At the r²SCAN+D4 level, Sb2Ga2Se3Te3 (P2/m) shows a density of states within about 0.2 eV of the Fermi energy of 0.336 states/eV per atom.
At the PBEsol+DMFT level, GaFeSm (P4/nmm) (on the lattice of SmFeSi) shows a largest persistent d-electron local moment in the paramagnet of 1.234 μ_B, a largest instantaneous d-shell magnetic moment of 2.091 μ_B and a quasiparticle mass enhancement of 2.249.
At the vdW-DF-cx level, Ge5Se7 (C2/m) (remark: doubtful) shows a density of states within about 0.4 eV of the Fermi energy of 0.284 states/eV per atom.
At the r2SCAN level, V6WRu (P4/mmm) shows a formation energy from the elements of -0.2 eV atom⁻¹.
At the r²SCAN+SOC level, TaGe2 (P6222) shows a density of states within about 0.2 eV of the Fermi energy of 0.345 states/eV per atom.
At the HSE06 level, Ir3Pd3Ta2Mg4 (P4/mmm) shows a computed band gap Eg of 0.0 eV.
At the LDA level, AsSb (P6_3mc) (remark: doubtful: it includes the strain energy of another functional's geometry) shows a total energy with respect to the C2/m structure of 193.0 meV/atom.
At the r2SCAN level, FeCuSr2O3Se (P4/nmm) shows a formation energy from the elements of -2.1 eV atom⁻¹.
At the r2SCAN level, Bi3Sc4Se (Cmmm) (at 1.5 GPa) shows a distance from scandium to the furthest atom in its first coordination sphere of 2.997 angstrom and a dilatation ΔV/V of -2.116 %.
According to r2SCAN, Sc5Sb4S (Immm) has a unit cell dimension a of 4.047 angstrom, a lattice parameter b of 5.798 angstrom, a lattice parameter c of 20.46 angstrom, a ρ of 5.145 g/cm^3 and an avg. NN distance rNN of 2.844 angstrom.
At the PET-MAD-S 1.6 (machine-learned potential) level, BiYSr2O2Te3 (Cm) (-1.2% biaxial strain in the (001) plane) shows an atomic volume of 28 Å^3/atom.
At the LDA level, Ba2AsTaO6 (Fm-3m) shows a min. optical phonon freq. at Γ (imag. as negative) of -124.1 1/cm.
According to r2SCAN, CeIrAl4Si2 (P4/mmm) (remark: doubtful: the average over energy may be far from the value at the Fermi level itself, and can even change the other way) has a density of states within about 0.2 eV of the Fermi energy of 0.663 states/eV per atom.
According to r2SCAN, CdK2Rb2P2 (R-3m) has an elastic tensor component C13 of 6.77 GPa, an elastic tensor component C33 of 39.56 GPa, an elastic tensor component C44 of 5.26 GPa, a ν (Hill average) of 0.294, a polycrystalline longitudinal elastic wave velocity vl of 3.190 km/s and a transverse sound velocity vt of the polycrystalline aggregate of 1.725 km/s.
According to MACE-MPA-0 (machine-learned potential), MnAg2SiSSe3 (Cm) has a bulk modulus B of 48 GPa.
At the r²SCAN+D3(BJ) level, Mo3TaSe7Te (P3m1) shows a density of states within about 0.4 eV of the Fermi energy of 0.222 states/eV per atom.
At the r²SCAN+rVV10 level, ZrSn2S3Te3 (P3m1) (+0.8% uniaxial strain along [11-20]) shows an atomic volume of 28 Å^3/atom.
According to MACE-MPA-0 (machine-learned potential), TiCo4Al5 (P4/mmm) has a min. optical phonon freq. at Γ (imag. as negative) of 98.20 1/cm.
According to r²SCAN+D3(BJ), C6H6N2O2Te (P-1) (-2% biaxial strain in the (001) plane) has a unit cell dimension a of 4.796 angstrom, a lattice parameter b of 6.050 angstrom, a lattice parameter c of 13.27 angstrom, a ρ of 2.326 g/cm^3, an avg. NN distance rNN of 1.184 angstrom and a shortest O–neighbor distance in the first coordination shell of 0.991 angstrom.
At the PBEsol level, Ti4WN5 (I4/mmm) shows a density of states within about 0.2 eV of the Fermi energy of 0.438 states/eV per atom.
According to HSE06, KClF6 (R-3m) has a formation energy from the elements of -1.1 eV atom⁻¹.
At the SevenNet-0 (machine-learned potential) level, ZnAgPO4 (I-4) (remark: without LO-TO splitting) shows a highest phonon wavenumber at q = 0 (without LO–TO splitting) of 938 1/cm.
At the r2SCAN level, Co7Cr (P-6m2) (remark: doubtful) shows an elastic tensor component C13 of 7.96 GPa, an elastic tensor component C33 of 124.1 GPa, an elastic tensor component C44 of 102.2 GPa, a highest spin magnetic moment among all atomic sites of 2.986 μ_B, an orbital magnetic moment of the most magnetic element of -0.004 μ_B and a ν (Hill average) of 0.190.
At the r2SCAN level, Sr2SiPtO6 (I4/m) shows an atomic volume of 11 Å^3/atom.